Task: estimate the PET-OMat-S (machine-learned potential) result for Ba4Zn2Bi3Sb [Cm].
Answer: K0 28 GPa

Q: What does DFT (PBEsol) give for tetragonal Al3Ge2ScSe2 [I4/mmm]?
A: The K0 is 76 GPa.